Calculated properties

crystal & symmetry & system & functional & remark & result \\
\hline
HCHO* dissociation into HCO* + H* on the Ru(0001) surface at an acac coverage of 2.5 nm⁻² & - & 1.59 nm² cell, acac: acetylacetonate & harmonic transition-state theory on RPBE//rev-vdW-DF2 & an adsorbed state may be short-lived & log10 of the reverse reaction rate per site in s⁻¹ at unit coverages and 300 °C 3.4 \\
β-Si3N4(0001) with 6.0 NH2 and 6.0 NH per nm² & - & reaction N-H* + N-B(NH2)2* → (N)2B(NH2)* + NH3 (condensation; following N-H* + BCl3 → N-BCl2* + HCl and then N-BCl2* + NH3 → N-BCl(NH2)* + HCl and then N-BCl(NH2)* + NH3 → N-B(NH2)2* + HCl; the grafted B is bonded to one NH of the surface), 1.50 nm² cell & HSE06-D3(BJ)//r2SCAN+rVV10 with a CCSD(T) cluster correction & not checked against measurements; a higher saddle may lie on the way; the saddle covers only part of the step & energy barrier 1.65 eV; reverse barrier from the adsorbed products 0.56 eV \\
cubic diamond (C) & - & N–N complex (N(C)–N(C)), charge +1, spin 1/2, about D3d symmetry, nucleus: C with 4 C at 1.53 to 1.54 Å, 3.74 Å from the atom with the most spin, mean of 6 alike & DFT-HSE06 & - & ¹³C Fermi contact term a 4.04 MHz; b(¹³C) (where A∥ = a + 2b) 0.68 MHz; spin-up minus spin-down electron count in the atom's Voronoi cell 0.004 electrons; site-projected net spin of s character (PAW sphere) 0.001 electrons; net p-electron spin within the atom's projector augmented-wave sphere 0.002 electrons \\
an extra Ga atom in amorphous WO3 & - & Fermi level at mid-gap & PBEsol on r2SCAN geometries & not checked against measurements; a learned potential made the glass & most stable charge state 3 e \\
H-saturated Si(001)-(2×1) surface & - & reaction GeH3SiH3(g) + H* → SiH3* + GeH4(g) (exchange with a surface group; the molecule's Si atom gives one of its own H atoms to the leaving group, and takes the surface's) at a surface Ge atom next to Si, 2.36 nm² surface cell & r2SCAN+rVV10 & - & new Si-Ge bond length in the product 2.37 angstrom; new Si-H bond length in the product 1.48 angstrom \\
amorphous InZnO_x (In/Zn = 1/5) & - & O atom (bonded to 4 Zn at 1.95 to 2.07 Å), quenched sample no. 5, free of defects & DFT-r2SCAN & such values missed their lab check; a learned potential made the glass & ¹⁷O C_Q 0.93 MHz; quadrupole asymmetry parameter η 0.57 \\
cubic Y2O3 & Ia-3 & Si on Y's site next to Si on Y's site, charge +2, C1 symmetry, local vibrational mode: the highest of 8 & DFT-r2SCAN & its lab check passed, but had no case like this & harmonic vibrational wavenumber 854 cm-1; harmonic frequency with ³⁰Si replacing ²⁸Si at both Si sites of the defect 845 cm-1; harmonic vibrational frequency with ¹⁸O substituted for ¹⁶O at an O site 1.66 Å from the defect Si atom 840 cm-1 \\
near-interface N dangling bond back-bonded to two Ga and one Al for SiO2 on polar Al0.25Ga0.75N faces & - & 0.8 Å into the Al0.25Ga0.75N from interface 2, the N face, (000-1), of Al0.25Ga0.75N against SiO2, total charge 0, reaction: N• + H2 → N-H + H & DFT-r2SCAN & one path at one site in one model; the start is hardly a minimum; the top is that of the reactants' approach, before the bond breaks; the reactants have a lower arrangement; not checked against measurements & forward reaction barrier 0.01 eV \\